| crystal | symmetry | system | functional | remark | result |
|---|---|---|---|---|---|
| (001) NiPdSi2 surface | P21 | 9.3 Å film | GGA-PBEsol | - | average nearest-neighbor distance 2.400 Å; slab thickness between the outermost nuclei 7.506 Å; closest atom–atom distance 2.359 Å |
| (100) CuCoO4 surface | Cmmm | 9.1 Å film | GGA-PBEsol | - | near-Fermi-level density of states (DOS, window half-width ≈ 0.2 eV) 0.771 states/eV per atom; highest spin magnetic moment among all atomic sites 1.032 μB |
| Co2NiGe | Fm-3m | - | GGA-PBEsol | - | calculated VBM–CBM gap 0.00 eV |
| zinc sulfide | R3m | As replacing S (AsS) (site 1 of 3), 1 in 12 | TPSS | doubtful: the moment doesn't fit the electron count, so bands are partly filled on this k-mesh | net spin magnetic moment per cell 0.556 μB; highest spin magnetic moment among all atomic sites 0.149 μB |